[MS-PBEl] cubic GeHfO3 (space group Pm-3m), at 6 GPa: m_e* = 0.28 m₀